Simulation summary

beta-Ga2O3 in C2/m, Au on Ga's site, on the Ga site with 6 O neighbours at a mean 2.00 Å, net spin 1 μB at charge -1 and 0 μB at charge -2
functional: HISS
remark: it has rearranged away from the named sites; this method missed its lab check
transition level ε(-/2-) measured from the VBM: 4.40 eV
transition level ε(-/2-) measured down from the CBM: 0.99 eV

ZrHfO$_4$ in Cmmm, substitutional Rh impurity at the Hf site (Rh$_\text{Hf}$)
functional: G0W0@r²SCAN + r²SCAN relaxation energies
remark: less sure for a partly filled d or f shell; the host's gap may be too narrow; not converged with the cell's size; not checked against measurements
transition level ε(0/-) measured from the VBM: 1.95 eV
transition level ε(-/2-) measured from the VBM: 4.14 eV